Computed values

According to scalar-relativistic r²SCAN, the strontium–iridium neutral-atom pair in isolation (Φ = V/VC, with VC the bare-nucleus Coulomb repulsion, lowest electronic state found) (remark: not checked against measurements; lacks spin-orbit coupling, which matters here) has a V(r)/[Z₁Z₂e²/(4πε₀r)] at a separation of 1.1 Å of 0.00369, a V(r)/[Z₁Z₂e²/(4πε₀r)] at a separation of 1.2 Å of 0.00248, a V(r)/[Z₁Z₂e²/(4πε₀r)] at a separation of 1.3 Å of 0.00164, a V(r)/[Z₁Z₂e²/(4πε₀r)] at a separation of 1.4 Å of 0.00105, a V(r)/[Z₁Z₂e²/(4πε₀r)] at a separation of 1.5 Å of 0.000642 and a V(r)/[Z₁Z₂e²/(4πε₀r)] at a separation of 1.6 Å of 0.000361.

At the scalar-relativistic r²SCAN level, an isolated pair of neutral Cl and As atoms (lowest electronic state found, the interaction energy over the bare nuclei's repulsion) (remark: not checked against measurements) shows a V(r)/[Z₁Z₂e²/(4πε₀r)] at a separation of 1.1 Å of 0.00854, a V(r)/[Z₁Z₂e²/(4πε₀r)] at a separation of 1.2 Å of 0.00591, a V(r)/[Z₁Z₂e²/(4πε₀r)] at a separation of 1.3 Å of 0.00390, a V(r)/[Z₁Z₂e²/(4πε₀r)] at a separation of 1.4 Å of 0.00240, a V(r)/[Z₁Z₂e²/(4πε₀r)] at a separation of 1.5 Å of 0.00132 and a V(r)/[Z₁Z₂e²/(4πε₀r)] at a separation of 1.6 Å of 0.000549.

At the scalar-relativistic r²SCAN level, the lithium–osmium neutral-atom pair in isolation (Φ = V/VC, with VC the bare-nucleus Coulomb repulsion, lowest electronic state found) (remark: not checked against measurements; lacks spin-orbit coupling, which matters here) shows a V(r)/[Z₁Z₂e²/(4πε₀r)] at a separation of 0.7 Å of 0.0259, a V(r)/[Z₁Z₂e²/(4πε₀r)] at a separation of 0.8 Å of 0.0178, a V(r)/[Z₁Z₂e²/(4πε₀r)] at a separation of 0.9 Å of 0.0121, a V(r)/[Z₁Z₂e²/(4πε₀r)] at a separation of 1 Å of 0.00823, a V(r)/[Z₁Z₂e²/(4πε₀r)] at a separation of 1.1 Å of 0.00561 and a V(r)/[Z₁Z₂e²/(4πε₀r)] at a separation of 1.2 Å of 0.00391.

At the scalar-relativistic r²SCAN level, the lithium–thallium neutral-atom pair in isolation (Φ = V/VC, with VC the bare-nucleus Coulomb repulsion, lowest electronic state found) (remark: not checked against measurements; lacks spin-orbit coupling, which matters here) shows a V(r)/[Z₁Z₂e²/(4πε₀r)] at a separation of 1.3 Å of 0.00459, a V(r)/[Z₁Z₂e²/(4πε₀r)] at a separation of 1.4 Å of 0.00338, a V(r)/[Z₁Z₂e²/(4πε₀r)] at a separation of 1.5 Å of 0.00248, a V(r)/[Z₁Z₂e²/(4πε₀r)] at a separation of 1.6 Å of 0.00179, a V(r)/[Z₁Z₂e²/(4πε₀r)] at a separation of 1.8 Å of 0.000875 and a V(r)/[Z₁Z₂e²/(4πε₀r)] at a separation of 2 Å of 0.000284.

At the scalar-relativistic r²SCAN level, the iron–cobalt neutral-atom pair in isolation (Φ = V/VC, with VC the bare-nucleus Coulomb repulsion, lowest electronic state found) (remark: not checked against measurements; r2SCAN's free Co atom has a configuration that isn't the lowest in CCSD(T)) shows a V(r)/[Z₁Z₂e²/(4πε₀r)] at a separation of 0.8 Å of 0.0141, a V(r)/[Z₁Z₂e²/(4πε₀r)] at a separation of 0.9 Å of 0.00919, a V(r)/[Z₁Z₂e²/(4πε₀r)] at a separation of 1 Å of 0.00583, a V(r)/[Z₁Z₂e²/(4πε₀r)] at a separation of 1.1 Å of 0.00364, a V(r)/[Z₁Z₂e²/(4πε₀r)] at a separation of 1.2 Å of 0.00228 and a V(r)/[Z₁Z₂e²/(4πε₀r)] at a separation of 1.3 Å of 0.00140.

According to scalar-relativistic r²SCAN, the neon–copper neutral-atom pair in isolation (Φ = V/VC, with VC the bare-nucleus Coulomb repulsion, lowest electronic state found) (remark: not checked against measurements) has a V(r)/[Z₁Z₂e²/(4πε₀r)] at a separation of 0.45 Å of 0.0832, a V(r)/[Z₁Z₂e²/(4πε₀r)] at a separation of 0.5 Å of 0.0670, a V(r)/[Z₁Z₂e²/(4πε₀r)] at a separation of 0.6 Å of 0.0452, a V(r)/[Z₁Z₂e²/(4πε₀r)] at a separation of 0.7 Å of 0.0317, a V(r)/[Z₁Z₂e²/(4πε₀r)] at a separation of 0.8 Å of 0.0225 and a V(r)/[Z₁Z₂e²/(4πε₀r)] at a separation of 0.9 Å of 0.0155.

According to scalar-relativistic r²SCAN, the cobalt–barium neutral-atom pair in isolation (Φ = V/VC, with VC the bare-nucleus Coulomb repulsion, lowest electronic state found) (remark: not checked against measurements) has a V(r)/[Z₁Z₂e²/(4πε₀r)] at a separation of 0.7 Å of 0.0220, a V(r)/[Z₁Z₂e²/(4πε₀r)] at a separation of 0.8 Å of 0.0149 and a V(r)/[Z₁Z₂e²/(4πε₀r)] at a separation of 0.9 Å of 0.00994.

At the scalar-relativistic r²SCAN level, the bromine–krypton neutral-atom pair in isolation (Φ = V/VC, with VC the bare-nucleus Coulomb repulsion, lowest electronic state found) (remark: not checked against measurements) shows a V(r)/[Z₁Z₂e²/(4πε₀r)] at a separation of 0.3 Å of 0.134, a V(r)/[Z₁Z₂e²/(4πε₀r)] at a separation of 0.35 Å of 0.106, a V(r)/[Z₁Z₂e²/(4πε₀r)] at a separation of 0.4 Å of 0.0839, a V(r)/[Z₁Z₂e²/(4πε₀r)] at a separation of 0.45 Å of 0.0675, a V(r)/[Z₁Z₂e²/(4πε₀r)] at a separation of 0.5 Å of 0.0555 and a V(r)/[Z₁Z₂e²/(4πε₀r)] at a separation of 0.6 Å of 0.0371.

According to scalar-relativistic r²SCAN, the yttrium–iodine neutral-atom pair in isolation (Φ = V/VC, with VC the bare-nucleus Coulomb repulsion, lowest electronic state found) (remark: not checked against measurements) has a V(r)/[Z₁Z₂e²/(4πε₀r)] at a separation of 2.4 Å of -0.000226.

According to scalar-relativistic r²SCAN, the iron–rhodium neutral-atom pair in isolation (Φ = V/VC, with VC the bare-nucleus Coulomb repulsion, lowest electronic state found) (remark: not checked against measurements) has a V(r)/[Z₁Z₂e²/(4πε₀r)] at a separation of 2 Å of -0.000333.

According to scalar-relativistic r²SCAN, the tungsten–gold neutral-atom pair in isolation (Φ = V/VC, with VC the bare-nucleus Coulomb repulsion, lowest electronic state found) (remark: not checked against measurements) has a V(r)/[Z₁Z₂e²/(4πε₀r)] at a separation of 1 Å of 0.00370.

At the scalar-relativistic r²SCAN level, the isolated neutral La–La diatomic system (Φ = V/VC, with VC the bare-nucleus Coulomb repulsion, lowest electronic state found) (remark: not checked against measurements) shows a V(r)/[Z₁Z₂e²/(4πε₀r)] at a separation of 0.35 Å of 0.0832, a V(r)/[Z₁Z₂e²/(4πε₀r)] at a separation of 0.4 Å of 0.0654, a V(r)/[Z₁Z₂e²/(4πε₀r)] at a separation of 0.45 Å of 0.0522, a V(r)/[Z₁Z₂e²/(4πε₀r)] at a separation of 0.5 Å of 0.0409, a V(r)/[Z₁Z₂e²/(4πε₀r)] at a separation of 0.6 Å of 0.0267 and a V(r)/[Z₁Z₂e²/(4πε₀r)] at a separation of 0.7 Å of 0.0187.